FeBe3 intermetallic (space group Pm-3m, #221) by r²SCAN → elastic shear modulus 114 GPa, elastic modulus 275 GPa
Cu2ZnSnSe2S2 (space group Fmm2) by r²SCAN → elastic shear modulus 29 GPa, elastic modulus 77 GPa